Calculated properties

Within MS0, Ba1 O2 Sn1 [#59] (remark: doubtful) is found to have an electron effective mass of 0.95 m_e.